Simulation summary

* Al2CaF2O8Si2Sr (space group C2, monoclinic): DFT (r2SCAN) shortest distance from Sr to its first shell of neighbours 2.381 Å, longest distance from Sr to its first shell of neighbours 2.631 Å
* Br2ClInSr (space group P21/m, monoclinic): DFT (r2SCAN) shortest distance from Sr to its first shell of neighbours 2.944 Å, longest distance from Sr to its first shell of neighbours 3.154 Å